NaPd₂ (Fd-3m); HSE06; frequency of the lowest Γ-point optical mode (negative values denote imaginary frequencies): 87.65 cm-1
Ba₂PdCu (R3m); HSE06; frequency of the lowest Γ-point optical mode (negative values denote imaginary frequencies): 51.74 cm-1
MgLi2SnTe4 (I-4), at 2 GPa; PET-OMAD-S (machine-learned potential); frequency of the lowest Γ-point optical mode (negative values denote imaginary frequencies): 26.69 cm-1
hexagonal molybdenum monophosphide, under uniaxial strain of +2.4% in the [1-100] direction, other dimensions fixed; PBEsol; frequency of the lowest Γ-point optical mode (negative values denote imaginary frequencies): 391.9 cm-1
In₄Al₂PSb₅ (P3m1); PET-OMAD-S (machine-learned potential); frequency of the lowest Γ-point optical mode (negative values denote imaginary frequencies): 23.70 cm-1
Hg2Cd4SeTe5 (P3m1); PBEsol; frequency of the lowest Γ-point optical mode (negative values denote imaginary frequencies): 15.80 cm-1
Mg2Zn3S4Te (R3m); PBEsol; frequency of the lowest Γ-point optical mode (negative values denote imaginary frequencies): 23.96 cm-1; isotropic average of the lattice thermal conductivity tensor at 300 K: 5.255 W/(m K); lattice thermal conductivity κ_⊥ (normal to c) at 300 K: 6.897 W/(m K); directionally averaged lattice thermal conductivity at 300 K without isotope scattering: 5.414 W/(m K)
Fe₅NiGa₂ (I4/mmm), (100) plane strained biaxially by -2%; CHGNet 0.3.0 (machine-learned potential); frequency of the lowest Γ-point optical mode (negative values denote imaginary frequencies): -73.25 cm-1
Pb₃HgS₄ (P4/mmm); HSE06; frequency of the lowest Γ-point optical mode (negative values denote imaginary frequencies): -65.17 cm-1
NaAsS2 (R-3m); PBEsol; frequency of the lowest Γ-point optical mode (negative values denote imaginary frequencies): 71.80 cm-1; one-third of the trace of the high-frequency dielectric tensor: 11.12; orientationally averaged refractive index in the long-wavelength limit: 3.335
ZrPdAg (P4/nmm); MACE-MPA-0 (machine-learned potential); frequency of the lowest Γ-point optical mode (negative values denote imaginary frequencies): 69.79 cm-1
orthorhombic cupric telluride; LDA; frequency of the lowest Γ-point optical mode (negative values denote imaginary frequencies): 61.74 cm-1
Sc₂CrAuC (P4/mmm), P = 4 GPa; SevenNet-0 (machine-learned potential); frequency of the lowest Γ-point optical mode (negative values denote imaginary frequencies): 45.81 cm-1
PtSe (R3m), +3% biaxial strain in the (0001) plane; HSE06; frequency of the lowest Γ-point optical mode (negative values denote imaginary frequencies): 74.69 cm-1
Mg2Cd3S3Se2 (R3m); BLYP; frequency of the lowest Γ-point optical mode (negative values denote imaginary frequencies): 27.56 cm-1
rhombohedral Al4C3 (R-3m), -1.2% uniaxial strain along [11-20]; PBEsol; frequency of the lowest Γ-point optical mode (negative values denote imaginary frequencies): 166.2 cm-1; isotropic average of the lattice thermal conductivity tensor at 300 K: 26.28 W/(m K); lattice thermal conductivity κ_⊥ (normal to c) at 300 K: 27.49 W/(m K); lattice thermal conductivity parallel to c (300 K): 23.87 W/(m K); directionally averaged lattice thermal conductivity at 300 K without isotope scattering: 26.33 W/(m K)